Q: What does v2-sregTM give for cubic perovskite AgNiF3 in Pm-3m?
A: The largest local spin magnetic moment μ_spin is 1.660 μB.

Q: What does MACE-MPA-0 (machine-learned potential) give for Mg2CdZn4O7 in R3m?
A: The G_Hill is 38.50 GPa, the Young's modulus (Voigt–Reuss–Hill average) is 103.9 GPa, the elastic stiffness coefficient c11 is 176.9 GPa, the elastic stiffness coefficient c12 is 82.97 GPa, the elastic stiffness coefficient c13 is 74.83 GPa and the elastic stiffness coefficient c33 is 214.6 GPa.

Q: What does LDA+SOC give for LaMnPdSb2 in P4/nmm?
A: The D(E) averaged from about 0.2 eV below to about 0.2 eV above E_F is 0.721 states/eV per atom, the largest local spin magnetic moment μ_spin is 2.947 μB and the magnitude of the largest atomic orbital magnetic moment is 0.055 μB.

Task: estimate the GGA-PBEsol result for Ta3As4 in I4/mmm.
Answer: D(E) averaged from about 0.2 eV below to about 0.2 eV above E_F 0.359 states/eV per atom